cyclo[CCH(O)CCHCHCH](ads) on Mo(111) was studied in rev-vdW-DF2 (remark: this method missed its lab check), where its formation energy (against H2O(g), CH4(g) and H2(g)) equals 4.97 eV.